crystal	space group	system	method	angle of the motion from the c axis (for the defect's Be) [degrees]
wurtzite GaN	P63mc	Be on Ga's site next to Sc on Ga's site, charge 0, Cs symmetry, local vibrational mode: the 4th highest of 5, in a phonon gap	r²SCAN	77